compound	space group	functional	net magnetic moment [μB/atom]
nickel platinum germanide Ni5Pt2Ge	Immm, No. 71	r²SCAN	0.45